Calculated properties

With DFT (r2SCAN), we obtain for YZr3N4 [Pm-3m] a compression modulus of 239 GPa. With DFT (r2SCAN), we obtain for FeBi2 [I4/mcm] a compression modulus of 67 GPa. With DFT (r2SCAN), we obtain for CuScSeS [C2/m] a compression modulus of 69 GPa. With r2SCAN+rVV10, we obtain for cubic BAs a compression modulus of 143 GPa. Experimentally, BAs (F-43m) has a bulk modulus of 148 GPa (cubic).